Calculated properties

[GGA-PBEsol] Ta6AgPd3 [Amm2]: E_form = -0.2 eV atom⁻¹
[r2SCAN meta-GGA] ordered ZnTe0.875S0.125 [P3m1]: E_form = -0.6 eV atom⁻¹
[PET-MAD-S 1.6 (machine-learned potential)] NaAlTe2 [I-42d]: E_form = -0.9 eV atom⁻¹
[PET-OMat-S (machine-learned potential)] ordered Ba2GeSe0.5S3.5 [P1]: E_form = -1.4 eV atom⁻¹